Crystal; Symmetry; Functional; Elongation of the Wulff shape; Wulff shape flatness; Fractional area of the dominant set of symmetry-equivalent faces on the Wulff polyhedron [%]; Weighted surface energy of the Wulff shape [J m⁻²]; Formation energy ΔE_f for a 5 nm crystallite [eV per atom]; Wulff crystal sphericity
Ba₄Mn₅O₁₈Rb₂Te; R3̄m, rhombohedral; r²SCAN+U; 1.77; 1; 76; 0.70; -2.145; 0.85